β-Si3N4 (0001) surface without adsorbates, surface Si atom (bonded to 3 N, and to N of the adsorbate; 0.2 Å below the adsorbate-free surface's top heavy atom; one of 3 alike) beside reacted Ti(NMe2)4 (split into C6H18N3Ti (on N and Si) and C2H6N (on Si)), coverage 0.67 × 10¹⁴ cm⁻² by HSE06 ΔSCF on r2SCAN+rVV10 geometries (remark: its lab check passed, but had no case like this; the surface is metastable, as it has a lower form; other products may be lower) → binding energy Eb of the silicon 2p3/2 level with respect to the vacuum level of the surface without adsorbates (calibrated to one measured line) 107.08 eV, Si 2p3/2 CLS relative to the substrate component 0.27 eV